Computed values

monoclinic MgCdHg2Te4 (Pm, No. 6) | PET-MAD-S 1.6 (machine-learned potential) | G_H: 12.93 GPa | Young's modulus (Voigt–Reuss–Hill average): 34.90 GPa | Poisson's ratio ν_H in the Hill approximation: 0.349 | polycrystalline P-wave velocity: 2.999 km s⁻¹ | transverse elastic wave velocity in the polycrystal: 1.442 km s⁻¹ | Debye temperature from elastic constants: 147.6 K
Y2LuAlO6 (R-3) | SevenNet-l3i5+D3(BJ) (machine-learned potential) | G_H: 66.91 GPa | Young's modulus (Voigt–Reuss–Hill average): 173.5 GPa | elastic modulus C11: 311.2 GPa | elastic modulus C12: 130.0 GPa | elastic modulus C13: 55.21 GPa | elastic modulus C33: 218.2 GPa
CaMgHfZrN4 (P2/m) | PET-OMat-S (machine-learned potential) | G_H: 118.2 GPa | Young's modulus (Voigt–Reuss–Hill average): 287.7 GPa | maximum zone-centre vibrational frequency of the computational cell: 652.7 cm-1 | mixing enthalpy with respect to P2/m Mg2HfZrN4 and P2/m Ca2HfZrN4: 38.00 meV per atom | Poisson's ratio ν_H in the Hill approximation: 0.217 | polycrystalline P-wave velocity: 7.104 km s⁻¹
rhombohedral MgCdO2 (R3m, No. 160) | PBEsol | G_H: 28.38 GPa | Young's modulus (Voigt–Reuss–Hill average): 78.28 GPa | elastic modulus C11: 149.5 GPa | elastic modulus C12: 78.48 GPa | elastic modulus C13: 79.52 GPa
hexagonal ZrAuGa (P63mc, No. 186) | PET-OMat-S (machine-learned potential) | G_H: 57.38 GPa | Young's modulus (Voigt–Reuss–Hill average): 148.1 GPa | total energy with respect to the F-43m structure: -54.97 meV per atom | Poisson's ratio ν_H in the Hill approximation: 0.290 | polycrystalline P-wave velocity: 4.301 km s⁻¹ | transverse elastic wave velocity in the polycrystal: 2.339 km s⁻¹
hexagonal TaWPt6 (P-6m2, No. 187) | PET-OMat-S (machine-learned potential) | G_H: 95.17 GPa | Young's modulus (Voigt–Reuss–Hill average): 254.5 GPa | elastic modulus C11: 394.7 GPa | elastic modulus C12: 194.6 GPa | elastic modulus C13: 187.0 GPa | elastic modulus C33: 417.6 GPa
trigonal InAl3As3Sb (P3m1, No. 156) | PET-OMat-S (machine-learned potential) | G_H: 30.27 GPa | Young's modulus (Voigt–Reuss–Hill average): 76.83 GPa | elastic modulus C11: 97.80 GPa | elastic modulus C12: 37.51 GPa | elastic modulus C13: 28.58 GPa | elastic modulus C33: 114.2 GPa
TaIrAuNi (I-4m2) | MACE-MPA-0 (machine-learned potential) | G_H: 89.29 GPa | Young's modulus (Voigt–Reuss–Hill average): 238.4 GPa | elastic modulus C11: 324.2 GPa | elastic modulus C12: 215.7 GPa | elastic modulus C13: 190.9 GPa | elastic modulus C33: 326.7 GPa
Ba2AlTaO6 (Fm-3m) | PBEsol | G_H: 104.9 GPa | Young's modulus (Voigt–Reuss–Hill average): 262.6 GPa | elastic modulus C11: 276.8 GPa | elastic modulus C12: 125.9 GPa | elastic modulus C44: 130.8 GPa
tetragonal Cd4HgS4Te (I-4m2, No. 119) | PBEsol | G_H: 16.02 GPa | Young's modulus (Voigt–Reuss–Hill average): 43.89 GPa | elastic modulus C11: 86.06 GPa | elastic modulus C12: 34.92 GPa | elastic modulus C13: 49.54 GPa
rhombohedral KSbTe2 (R-3m, No. 166) | PET-OMAD-S+D3(BJ) (machine-learned potential) | G_H: 18.44 GPa | Young's modulus (Voigt–Reuss–Hill average): 46.88 GPa | elastic modulus C11: 60.62 GPa | elastic modulus C12: 17.58 GPa | elastic modulus C13: 24.31 GPa | elastic modulus C33: 54.00 GPa
PtIrNi2Al4 (Pmm2) | MACE-MPA-0 (machine-learned potential) | G_H: 52.16 GPa | Young's modulus (Voigt–Reuss–Hill average): 143.6 GPa | Poisson's ratio ν_H in the Hill approximation: 0.377 | polycrystalline P-wave velocity: 5.220 km s⁻¹ | transverse elastic wave velocity in the polycrystal: 2.323 km s⁻¹ | Debye temperature from elastic constants: 330.6 K
V4Au (I4/m) | PET-OMAD-S (machine-learned potential) | G_H: 70.55 GPa | Young's modulus (Voigt–Reuss–Hill average): 188.0 GPa | elastic modulus C11: 279.5 GPa | elastic modulus C12: 137.4 GPa | elastic modulus C13: 147.8 GPa | elastic modulus C33: 255.7 GPa
hexagonal Rb2Zn2PAs (P-6m2, No. 187) | PET-OMat-S (machine-learned potential) | G_H: 20.78 GPa | Young's modulus (Voigt–Reuss–Hill average): 51.50 GPa | elastic modulus C11: 88.82 GPa | elastic modulus C12: 26.83 GPa | elastic modulus C13: 10.71 GPa | elastic modulus C33: 44.48 GPa
tetragonal Rb2Na2SeTe (P4mm, No. 99) | PET-OMAD-S (machine-learned potential) | G_H: 10.00 GPa | Young's modulus (Voigt–Reuss–Hill average): 25.33 GPa | elastic modulus C11: 33.09 GPa | elastic modulus C12: 6.32 GPa | elastic modulus C13: 14.08 GPa | elastic modulus C33: 28.24 GPa
CuInSn2O6 (R3) | PBEsol | G_H: 50.96 GPa | Young's modulus (Voigt–Reuss–Hill average): 135.3 GPa | elastic modulus C11: 265.9 GPa | elastic modulus C12: 136.1 GPa | elastic modulus C13: 82.05 GPa | elastic modulus C33: 138.4 GPa
cubic Pd7Zn (Fm-3m, No. 225) | GFN1-xTB (tight binding) | G_H: 12.56 GPa | Young's modulus (Voigt–Reuss–Hill average): 36.46 GPa | elastic modulus C11: 135.3 GPa | elastic modulus C12: 118.7 GPa | elastic modulus C44: 16.55 GPa | Poisson's ratio ν_H in the Hill approximation: 0.451
KGeBi (R3m) | PET-OMat-S (machine-learned potential) | G_H: 12.16 GPa | Young's modulus (Voigt–Reuss–Hill average): 30.57 GPa | elastic modulus C11: 42.53 GPa | elastic modulus C12: 14.85 GPa | elastic modulus C13: 10.39 GPa | elastic modulus C33: 34.23 GPa
tetragonal Ga4PAs3 (I-42m, No. 121) | PET-OMAD-S (machine-learned potential) | G_H: 38.69 GPa | Young's modulus (Voigt–Reuss–Hill average): 97.36 GPa | elastic modulus C11: 101.3 GPa | elastic modulus C12: 50.18 GPa | elastic modulus C13: 49.85 GPa | elastic modulus C33: 101.4 GPa
monoclinic Pb4Cd2Se5S (C2/m, No. 12) | SevenNet-0 (machine-learned potential) | G_H: 22.23 GPa | Young's modulus (Voigt–Reuss–Hill average): 57.95 GPa | maximum zone-centre vibrational frequency of the computational cell: 179.8 cm-1 | Poisson's ratio ν_H in the Hill approximation: 0.304 | polycrystalline P-wave velocity: 3.250 km s⁻¹ | transverse elastic wave velocity in the polycrystal: 1.726 km s⁻¹
monoclinic Ca3Pd6Sn2Pb (C2/m, No. 12) | MACE-MPA-0 (machine-learned potential) | G_H: 23.61 GPa | Young's modulus (Voigt–Reuss–Hill average): 57.44 GPa | maximum zone-centre vibrational frequency of the computational cell: 207.6 cm-1 | mixing enthalpy with respect to R-3m CaPd2Sn and R-3m CaPd2Pb: 6.032 meV per atom | Poisson's ratio ν_H in the Hill approximation: 0.216 | polycrystalline P-wave velocity: 2.892 km s⁻¹
tetragonal BaZrN2 (I-42d, No. 122) | PET-OMat-S (machine-learned potential) | G_H: 32.03 GPa | Young's modulus (Voigt–Reuss–Hill average): 84.70 GPa | total energy with respect to the P4/nmm structure: 77.31 meV per atom | Poisson's ratio ν_H in the Hill approximation: 0.322 | polycrystalline P-wave velocity: 4.802 km s⁻¹ | transverse elastic wave velocity in the polycrystal: 2.459 km s⁻¹
orthorhombic Cd3Hg2S4Te (Imm2, No. 44) | Stillinger-Weber (force field) | G_H: 28.27 GPa | Young's modulus (Voigt–Reuss–Hill average): 73.08 GPa | Poisson's ratio ν_H in the Hill approximation: 0.292 | polycrystalline P-wave velocity: 3.934 km s⁻¹ | transverse elastic wave velocity in the polycrystal: 2.131 km s⁻¹ | Debye temperature from elastic constants: 237.4 K
tetragonal NaMg2AlS4 (I-42m, No. 121) | PET-OMat-S (machine-learned potential) | G_H: 16.60 GPa | Young's modulus (Voigt–Reuss–Hill average): 44.66 GPa | elastic modulus C11: 73.85 GPa | elastic modulus C12: 39.48 GPa | elastic modulus C13: 42.95 GPa | elastic modulus C33: 47.60 GPa